First-principles data

formula & symmetry & case & theory & remark & largest on-site spin moment [μ_B] \\
\hline
ZnMoO4 & P2/c & As substituting for O (2-fold site), 1 in 16 & r²SCAN & doubtful: two programs disagree under PBEsol & 0.511 \\
Rb2P2MnS6 & P21/c & - & GAM & - & 4.478 \\